* Cs2K2Sb2Zn (space group R-3m), neutral missing Sb atom, 28 atoms per supercell: DFT-r2SCAN net spin moment of the cell 0.988 μB, largest spin moment on one atom 0.079 μB